Simulation summary

Crystal  System  Method  Remark  Computed minority-spin in-gap impurity band centroid above the valence band edge [eV]  Computed bottom of the in-gap minority-spin impurity band, measured from the valence band maximum [eV]  Computed upper edge of the minority-spin impurity band in the gap, measured from the valence band maximum [eV]  Minority-spin (↓) in-gap IB filling [%]  Weight of the minority-spin in-gap impurity states on the Ge site [%]  Contribution of the atoms neighboring Ge to the minority-spin in-gap impurity band [%]
Ge-doped AlN (P63mc, 2.78% of Al sites substituted, 1.3×10²¹ cm⁻³)  neutral dopants in a periodic supercell, undoped r2SCAN lattice parameters, without SOC  HSE06 on r2SCAN geometries  not checked against measurements  5.49  5.12  5.60  0.0  33  42
heavily germanium-doped AlAs (F-43m, 1.4×10²¹ dopant atoms/cm³ on 6.25% of the aluminum sites)  neutral dopants in a periodic supercell, undoped r2SCAN lattice parameters, without SOC  TASK on r2SCAN geometries  not checked against measurements  2.39  2.16  2.49  2  32  44